Calculated properties

## Mo3Co2N (P4132)
r2SCAN meta-GGA results
shortest Mo–N bond length: 2.08 Å
first-neighbor distance r(Co–Co): 2.45 Å

## CdCs6S4 (P63mc)
r2SCAN+rVV10 results
shortest Cd–S bond length: 2.60 Å
shortest Cs–S bond length: 3.39 Å

## Pd2Si (I4/mmm)
r2SCAN meta-GGA results
shortest Pd–Si bond length: 2.46 Å

## Cd4Cl8Hg (C2/m)
r2SCAN+rVV10 results
shortest Cd–Cl bond length: 2.61 Å
shortest Hg–Cl bond length: 3.65 Å